Calculated properties

DFT (r2SCAN) run on Hf3NiO (space group Cmcm) finished: ΘD (elastic) = 345.0 K
DSH run on C14H10N4O4 (space group P-1), at 1 GPa finished: calculated VBM–CBM gap = 6.25 eV
DFT (r2SCAN) run on monoclinic Ga₂B₃N₅ (space group No. 8), +1.5% biaxial strain in the (010) plane, other dimensions held finished: electron effective mass m* = 0.44 m_e
hybrid DFT (HSE06) run on monoclinic cadmium mercury zinc telluride (CdHgZn₂Te₄) (space group No. 6), -2.4% biaxial strain in the (001) plane finished: mean atomic volume = 31.2 A^3/atom